Simulation summary

According to optB88-vdW, Ni3P2 [P-4m2] (+1% uniaxial strain along [100]) has a density of states N(E) averaged over approximately EF ± 0.2 eV of 0.745 states/eV per atom.